DFT results

We ran r²SCAN on r²SCAN+rVV10 geometries on one triplet O2 molecule in ZrO2 glass (most stable location in one simulation box, center-to-nearest-atom distance in undisturbed glass: 2.09 Å, shortest O···O contact: 2.39 Å) (remark: not checked against measurements; a learned potential made the glass; bonds of the glass change; the search can miss sites where the gas takes an electron or reacts) and found that its solution energy (from the free gas, negative if bound) is 1.13 eV.

We ran r²SCAN+rVV10 on wurtzite-type GaN with calcium substituted on 16.7% and silicon on 16.7% of the cation sites (film orientation (0001), biaxial strain +2%, one Ga32Ca8Si8N48 SQS, switching path: uniform, via layered hexagonal) and found that its mean travel of the anions relative to the cations is 1.172 Å and its effective charge of an anion over its travel is -3.08 e.